ZnSiPAs (space group P3m1, trigonal)
functional: PBEsol+D3(BJ)
cell volume per atom: 20 A^3/atom

In4AsN3 (space group P-43m, cubic)
functional: DFT (PBE)
cell volume per atom: 19 A^3/atom